Computed values

Crystal & Symmetry & Case & Theory & Remark & Result \\
\hline
the reactant complex of the gas-phase protolysis Ru(EtCp)(dmpd) + HCl → Ru(EtCp)Cl + Hdmpd & - & singlet; Hdmpd: 2,4-dimethyl-1,3-pentadiene, dmpd: 2,4-dimethylpentadienyl & PW6B95-D3(BJ)//ωB97X-D3(BJ) & not checked against measurements & ΔH(298 K) relative to separated reactants -32.7 kJ/mol \\
vacuum-separated ZrO2 (-111) slab containing 5 cation layers and constructed from the monoclinic structure (space group P21/c) & - & after adsorption of 3 HCl per 44 Å² on each of the two surfaces & r2SCAN+rVV10 & the same calculation in HSE06 missed its lab check; sensitive to the arrangement of H; the k-mesh can miss a band edge & bulk-referenced ionization potential (average of the two surfaces) 8.77 eV \\
amorphous TiO2 with 4.1 OH per nm² & - & reaction [C2H5O]* + Ru(tmm)(CO)3 → [C2H5O]Ru(tmm)(CO)2* + CO (Ru(tmm)(CO)3 = tricarbonyl(trimethylenemethane)ruthenium) at a full inhibitor layer of ethanol (bound by EtOH + OH* → C2H5O* + H2O; 4.1 per nm²), less one molecule per cell,, 1.46 nm² cell & r2SCAN+rVV10 & not checked against measurements; one patch of a glass that a learned potential made & reaction energy before product desorption, relative to the separated reactants 0.32 eV; overall reaction energy, separated reactants to separated products 0.57 eV \\
methylated a-SiO2 slab modeling SiOCH, bearing 2.8 Si-CH3 groups and 1.4 OH groups per nm² & - & Ge2H6 adsorbed, surface cell area 1.45 nm², p = 10 Pa & transition-state theory on optB88-vdW//r2SCAN+rVV10 & not checked against measurements; one patch of a glass that a learned potential made; the slab may have a lower form & log10(equilibrium coverage) of the molecularly adsorbed species at 250 °C, as a fraction of sites and with reactions neglected -6.6 \\
amorphous mixed oxide of indium, gallium and zinc in the atomic proportions 1:1:2 & - & Zn atom (bonded to 4 O at 1.90 to 2.26 Å), non-defective cell, melt-quench realization 4 & r2SCAN with semicore states & such values missed their lab check; a learned potential made the glass & zinc-67 quadrupolar coupling C_Q 39.7 MHz \\
free pair of neutral tantalum and tungsten atoms & - & state: lowest found, energy reference: free atoms & scalar-relativistic Hartree-Fock & not checked against measurements & pair interaction energy at an interatomic distance of 1 Å 264.0 eV \\
wurtzite-phase GaN in which phosphorus occupies 4.17% of the anion positions & - & Ga48P2N46 supercell, cell shape and volume relaxed to zero stress & HSE06 & the same calculation in r2SCAN+rVV10 missed its lab check & ordinary component of the high-frequency dielectric tensor, E ⊥ c 5.30; ε∞,∥ 5.50 \\
GaCl3 adsorbed on Si0.5Ge0.5(100)-(2×1), with one H on each dimer atom & - & coverage 0.82 per nm², reacted: its Ga on 1 Ge, 1 of its Cl on 1 Si, inserted into a surface bond, and in the surface 1 Ge-Si bond opened & r2SCAN+rVV10 & not checked against measurements; one random arrangement of the alloy; counts from the monomer, though the vapour can be largely dimers; other products may be lower & reactive chemisorption energy, gas-phase reference (negative = exothermic) -0.92 eV \\
cubic C & Fd-3m, no. 227 & vacancy-O pair (Vac(C)–O(C)), charge 0, spin 1, about C3v symmetry, nucleus: O with 3 C at 1.53 Å, part of the defect, 2.73 Å from the atom with the most spin & HSE06 & - & isotropic ¹⁷O hyperfine constant A_iso 16.5 MHz; ¹⁷O axial hyperfine parameter b with A∥ = a + 2b -0.37 MHz; CQ(¹⁷O) 13.3 MHz; asymmetry parameter of the electric-field-gradient (EFG) tensor 0.00; net unpaired spin inside the atomic Voronoi polyhedron 0.011 electrons; s-projected spin magnetization within the atom's PAW sphere -0.003 electrons \\
amorphous mixed oxide of indium, gallium and zinc in the atomic proportions 3:1:2 & - & Ga atom (bonded to 4 O; 3.16 Å from the defect) at interstitial H (charge +1; as a hydroxyl; nearest metals Zn at 2.4 Å, In at 2.5 Å, In at 2.7 Å, Ga at 3.0 Å and In at 3.0 Å) & LAK on r2SCAN geometries & such values missed their lab check; a learned potential made the glass & nuclear quadrupole coupling constant C_Q of ⁷¹Ga -16.1 MHz \\
tetragonal (P42/nmc) Hf0.5Zr0.5O2 with Ti on 12.5% of the cation sites & - & clamped to the polar phase's (001) plane at 0% biaxial strain, in its own lowest orientation, one quasi-random Hf14Zr14Ti4O64 cell & r2SCAN+rVV10 & the tetragonal cell is distorted, and is tetragonal only on average & ECN of Ti 4.7; average first-shell bond length of Ti 1.908 Å; ECN of Hf 6.3; average first-shell bond length of Hf 2.111 Å; ECN of Zr 6.6; average first-shell bond length of Zr 2.139 Å \\
dissociation of gaseous BCl2(PH3) into BCl2 and PH3 & - & - & PBE0-D3(BJ)//ωB97X-D3(BJ) & not checked against measurements & D_0 1.02 eV \\
HfCp2Cl2 adsorbed on bare RuO2(110) & - & adsorbed as the whole molecule, 0.85 per square nanometre & r2SCAN+rVV10 & the slab's magnetism is unchecked; the slab's magnetism is probably much exaggerated; at best metastable, as a reacted form is lower in r2SCAN+rVV10 & shortest bond length between an Cl atom of the adsorbate and an Ru atom of the surface 2.55 Å; largest adsorption-induced change in Hf-Cl bond length 0.048 Å; largest adsorption-induced change in Hf-C bond length -0.028 Å \\
reaction Ta((CH3)3CN)(N(CH3)2)3* → Ta(N(CH3)2)3* + (CH3)3CN* on Si-terminated TaSi2(10-12) & - & - & harmonic transition-state theory on RPBE//rev-vdW-DF2 & the reactant is unbound in this method, so this means little & log10 of the forward rate coefficient in s⁻¹ at 200 °C -5.6; log10 of the forward rate coefficient in s⁻¹ at 300 °C -2.5; log10 of the forward rate coefficient in s⁻¹ at 400 °C -0.3 \\
HfI4/NiSi(010) adsorption system, bare substrate, Pnma axes with b < a and b < c & - & adsorbed as the whole molecule, 0.89 per square nanometre & r2SCAN+rVV10 & partly dissociated, with a bond stretched by over 18%; the thin slab distorts; the surface is metastable, as it has a lower form; at best metastable, as a reacted form is lower in r2SCAN+rVV10 & total Bader charge summed over the adsorbate atoms, net of nuclear charge 0.02 e; adsorbate-induced work function change -0.02 eV \\
isolated Pt adatom on clean β-Si3N4(0001) & - & - & r2SCAN+rVV10 & the surface is metastable, as it has a lower form & minimum adatom–N distance at the TS of the lowest-barrier hop 1.94 Å; adatom height at the transition state of the easiest hop, relative to the clean surface's outermost atom 1.46 Å; Bader charge at the transition state of the lowest-barrier hop -0.15 e; adatom local spin magnetic moment, magnitude, by Hirshfeld analysis at the saddle of the minimum-barrier hop 0.00 μB \\
gas-phase reaction HfEtCl3 → HfCl3 + Et & - & - & ωB97M(2)//PBE0-D3(BJ) & not checked against measurements & BDE at 298 K 307.0 kJ/mol \\
amorphous In-Ga-Zn oxide (In:Ga:Zn = 4:2:3) & - & O atom (bonded to 3 In; 3.14 Å from the defect) at an O vacancy holding two H (charge 0; as two H on metals; the missing O was bonded to 3 In; nearest metals In at 2.0 Å, In at 2.2 Å, In at 2.3 Å, Ga at 3.0 Å and Zn at 3.1 Å) & LAK on r2SCAN geometries & such values missed their lab check; a learned potential made the glass & ¹⁷O C_Q 5.60 MHz \\
polar orthorhombic (Pca21) Hf0.5Zr0.5O2 & - & clamped to the polar phase's (001) plane at +1% biaxial strain, in its own lowest orientation, one quasi-random Hf16Zr16O64 cell & r2SCAN+rVV10 & not checked against measurements & smallest pseudocubic lattice constant 5.013 Å; bpc (apc ≤ bpc ≤ cpc) 5.090 Å; longest pseudocubic lattice parameter 5.303 Å \\
bare Mo(110) & - & reaction Mo(NMe2)4 → C8H23MoN4* + H* (by C-H scission; Mo(NMe2)4 = tetrakis(dimethylamido)molybdenum) at a full inhibitor layer of bis(dimethylamino)dimethylsilane (bound by SiMe2(NMe2)2 → SiC6H17N2* + ½ H2; 2.0 per nm²), 1.54 nm² cell & optB88-vdW//r2SCAN+rVV10 & not checked against measurements; the inhibitors move aside, over an unknown barrier & ETS relative to the separated reactants 0.89 eV; transition-state energy difference between the inhibited and uninhibited surfaces (inhibited − uninhibited, each at its best site) 4.31 eV \\
SiH2(NHtBu)2 adsorbed on bare CoSi2(111), ending in a Si-Co-Si trilayer & - & adsorbed as the whole molecule, 0.91 per square nanometre & r2SCAN+rVV10 & at best metastable, as a reacted form is lower in r2SCAN+rVV10 & shortest bond length between an N atom of the adsorbate and an Si atom of the surface 2.11 Å; largest adsorption-induced change in Si-N bond length 0.119 Å; largest adsorption-induced change in C-N bond length 0.077 Å; largest adsorption-induced change in N-H bond length 0.016 Å \\
the gas-phase ion-pair formation e⁻ + CHF2Cl → CHF2⁺ + Cl⁻ + e⁻ & - & - & CCSD(T)//ωB97X-D3(BJ) & not checked against measurements & thermochemical threshold at 0 K 8.79 eV \\
B-doped wurtzite AlN with B on 8.33% of cation sites & - & (0001) film, +2% biaxial strain, Al44B4N48 SQS cell, homogeneous polarization switching via the h-BN-like structure & HSE06 on r2SCAN+rVV10 geometries & not checked against measurements & energy barrier for polarization reversal 283.8 meV per formula unit \\
amorphous WO3 with 4.1 OH/nm² (model of the native oxide on W) & - & reaction SiMe3(NMe2) → SiMe3* + NMe2* (SiMe3(NMe2) = (dimethylamino)trimethylsilane), lateral cell area: 1.46 nm² & r2SCAN+rVV10 & one patch of a glass that a learned potential made & Si–O separation at the saddle point for the bond that forms 1.82 Å; N–W separation at the saddle point for the bond that forms 2.10 Å; dTS(Si–N) of the bond cleaved in the reaction 2.34 Å; lower bound on the imaginary frequency of the transition state 156 cm-1 \\
initially bare Ge(100), with buckled dimers (p(2×2)), after adsorbing 3.1 HBr per nm² & - & reaction HBr(g) → HBr(surface, split or whole), 1.28 nm² cell & r2SCAN+rVV10 & this method missed its lab check on metals & coverage-averaged reaction energy, 0 → this coverage -2.19 eV; coverage-averaged reaction energy, 1.6 nm⁻² → this coverage -2.22 eV \\
tetragonal SiTa2 & I4/mcm, no. 140 & interstitial Si, interstitial void site, not a split interstitial, lowest-energy configuration found & RPBE + dilute-defect thermodynamics & not checked against measurements & apparent defect formation energy at 300 °C, stoichiometric composition 4.97 eV; apparent activation energy of defect formation at 300 °C for a 0.2 at.% Si excess 3.36 eV; apparent activation energy of defect formation at 300 °C for a 0.2 at.% Ta excess 7.20 eV \\
TiO2:Ge (rutile, 1 Ge_Ti in 8 f.u.) & - & (101) layer lattice-matched to SnO2 by in-plane strain, P1 symmetry, axes labeled as in ideal rutile & GGA-PBEsol & not checked against measurements & a-axis lattice constant 4.772 Å; lattice parameter b 4.769 Å; unit-cell edge length c 2.912 Å; Vf.u. 33.07 Å3; max(abs(α − 90°), abs(β − 90°), abs(γ − 90°)) 3.8 deg \\
aqueous cleavage of the Ge-O bond of Ge(OH)3-OSiH3 (a cluster model of SiGe's oxide) by HF2⁻ with NH4⁺ & - & 3 additional explicit water molecules, 1 M preassociated etchant, associative pathway & PBE0-D3(BJ)/SMD//B3LYP-D4 & this method missed its lab check & complexation free energy at 25 °C (reactant complex minus separated reactants) 11.0 kJ/mol; ΔG_TS1 relative to the sum of the isolated reactants (Ge–F bond making, T = 25 °C) 30.5 kJ/mol; ΔG of the first intermediate (adduct) vs. separated reactants at 25 °C 10.8 kJ/mol; Gibbs free energy change from the separated reactants to the second intermediate, an adduct, at 25 °C 22.1 kJ/mol; ΔG of the product complex vs. separated reactants (25 °C) -1.4 kJ/mol \\
the gas-phase reaction PtCpMe3 → PtMe3 + Cp & - & - & CCSD(T)//PBE0-D3(BJ) & not checked against measurements & BDE at 298 K 322.6 kJ/mol \\
amorphous Al2O3 with 7.2 OH/nm² & - & reaction O-H* + SnCl4 → O-SnCl3* + HCl, surface cell area 1.11 nm², p = 10 Pa & transition-state theory on rev-vdW-DF2//r2SCAN+rVV10 & this method missed its lab check on sticking probabilities; one patch of a glass that a learned potential made; other bonds change too; the adsorbed product is no minimum; the products lie above the transition state; the slab has a lower form & log10 of the net turnover frequency in s⁻¹ at 150 °C, neglecting competing reactions 3.5; log10 of the net turnover frequency in s⁻¹ at 250 °C, neglecting competing reactions 3.4; log10 of the net turnover frequency in s⁻¹ at 350 °C, neglecting competing reactions 2.9; log10 of the net turnover frequency in s⁻¹ at 450 °C, neglecting competing reactions 2.4 \\
TiN(111), with a full layer of O in the places of the next N, after adsorbing 3.2 Cl per nm² & - & 0.93 nm² cell & r2SCAN+rVV10 & a rebuilt layer, which a real surface needn't reach & back bonds broken per computational cell 9 \\
Pca2₁ HfO2 with 3.12% Al on cation sites and 1.56% F on anion sites & - & no applied stress, one SQS realization with cell contents Hf31AlO63F & r2SCAN+rVV10 & - & mean qB(Al) 2.60 e; mean qB(Hf) 2.73 e; mean qB(O) -1.37 e; mean qB(F) -0.87 e \\